DFT results

ordered Hf$_{0.5}$Zr$_{0.5}$S$_{2}$ in P-3m1, No. 164, +3% (0001) biaxial strain; DFT (LDA); volume: 21.7 Å³/atom
Ta2Nb3C2N3 in Amm2, +1% biaxial strain in the (001) plane; DFT-r2SCAN; volume: 11.3 Å³/atom